Calculated properties

Calculations on a surface Hf atom (bonded to 5 O and N, and to F of the adsorbate; 1.1 Å below the adsorbate-free surface's top heavy atom) beside reacted XeF2 (split into Xe (with no bond to the surface) and 2 × F (on Hf)) on monoclinic HfO2(001) after amination, with bridge-bonded NH2 at 3.8 nm⁻² and bridge-bonded OH at 3.8 nm⁻² (adsorbed at an areal density of 0.95/nm²) with PBEsol ΔSCF on r2SCAN+rVV10 geometries (remark: its lab check passed, but had no case like this; the surface is metastable, as it has a lower form; other products may be lower; less sure for a transition metal in a compound) yield a hafnium 4f7/2 core-electron binding energy shift (ΔCEBE) from the same level in the substrate of -0.15 eV.